Q: What does LDA give for Ti2ZnN (Cmcm) (remark: doubtful: it includes the strain energy of another functional's geometry)?
A: The formation energy from the elements is -1.31 eV per atom.

Q: What does r²SCAN give for Y2Hf2GeSi (P4mm) (on the lattice of Y2Ti2GeSi)?
A: The density of states N(E) averaged over approximately EF ± 0.2 eV is 0.727 states/eV per atom, the Drude plasma energy ħω_p averaged over directions is 3.077 eV, the c-axis Drude plasma frequency is 1.920 eV, the ρ0λ averaged over transport directions is 17.80 10⁻¹⁶ Ω m², the ρλ figure of merit for basal-plane transport is 14.07 10⁻¹⁶ Ω m² and the product of resistivity and electron mean free path along the c direction is 37.98 10⁻¹⁶ Ω m².

Task: estimate the GGA-PBEsol result for NaYIn₂Br₆ (R3, #146) (shear strain of +1.8% between the [0001] and [112̄0] directions).
Answer: min. optical phonon freq. at Γ (imag. as negative) 38.68 cm-1, ⟨ε∞⟩ 4.108 and n∞ (orientational average) 2.027

Q: What does r2SCAN+SOC give for La₂Ni₃Ge (P6̄m2, #187)?
A: The density of states N(E) averaged over approximately EF ± 0.2 eV is 0.650 states/eV per atom.

Task: estimate the GGA-PBEsol result for Ba₃Cu₂O₅ (Immm, #71).
Answer: density of states N(E) averaged over approximately EF ± 0.2 eV 0.212 states/eV per atom, Hill shear modulus 46.76 GPa, Hill Young's modulus EH 121.3 GPa, Poisson's ratio (Voigt–Reuss–Hill average) 0.297, longitudinal sound speed in the polycrystalline material 4.989 km s⁻¹ and shear sound speed (polycrystalline) 2.681 km s⁻¹

Task: estimate the r²SCAN result for ordered Zr₀.₅Hf₀.₅N (Pmma, #51).
Answer: density of states N(E) averaged over approximately EF ± 0.2 eV 0.263 states/eV per atom

Task: estimate the r²SCAN result for Li2HgSnTeSe3 (Cm).
Answer: average volume per atom 27.8 Å³ per atom

Q: What does r2SCAN+D3(BJ) give for white P (P1̄, #2) (under 1 GPa)?
A: The min. optical phonon freq. at Γ (imag. as negative) is 25.80 cm-1.

Q: What does PET-OMAD-S+D3(BJ) (machine-learned potential) give for Sn3S5Se (P31m) (+1.5% biaxial strain in the (0001) plane) (remark: without LO-TO splitting)?
A: The maximum zone-center phonon frequency (no LO-TO splitting) is 314 cm-1.

Task: estimate the r²SCAN result for Al₂BAs₂Sb (Imm2, #44).
Answer: mh* (harmonic average over directions) 0.230 mₑ

Task: estimate the rVV10 result for ZrTiSnTe₆ (P3m1, #156).
Answer: bulk modulus B 31 GPa

Task: estimate the HSE06 result for Sc₂InGaN₄ (Pm, #6).
Answer: computed band gap 2.76 eV